compound, space group, case, method, remark, result
clean (0001) facet of Ru, -, "reaction [C6H6N]* + Ru(cymene)(chd) → [C6H6N]Ru(cymene)* + chd (Ru(cymene)(chd) = (1,3-cyclohexadiene)(p-cymene)ruthenium) at a full inhibitor layer of aniline (bound by aniline → C6H6N* + ½ H2; 1.9 per nm²), at a gas pressure of 10 Pa, in a 1.57 nm² simulation cell", transition-state theory on optB88-vdW//r2SCAN+rVV10, "not checked against measurements; from a constrained structure, not a true saddle; with estimated vibrations", log10 of the rate constant of the reaction from the adsorbed state in s⁻¹ (250 °C) -7.4
NiSi, Pnma, "free-standing 0.77 nm thick (100) film, 12 atomic layers, both faces Si-terminated and cut 0.87 Å above the next Ni layer, with 5.4 N atoms/nm² adsorbed in an ordered layer on the top face, 300 K, current along [010]", r2SCAN, not checked against measurements; partly reconstructed from the ideal cut, ballistic conductance per width 5.97 G₀/nm; ballistic conductance per cross-sectional area 0.602 ×10¹⁵ S/m²; ratio to the bulk's ballistic conductance per area 1.06; ratio to the bulk's conductivity (at the same constant relaxation time) 0.767; ratio to the clean film's ballistic conductance (along the same crystal direction) 0.921